DFT results

Formula	System	Theory	Net spin on the atom (in its Voronoi cell) [electrons]
diamond cubic silicon	vanadium interstitial, charge +2, spin 3/2, about Td symmetry, nucleus: Si with 4 Si at 2.34 to 2.35 Å, 4.82 Å from the atom with the most spin, mean of 4 alike	DD-PBE0 on HSE06 geometries	0.019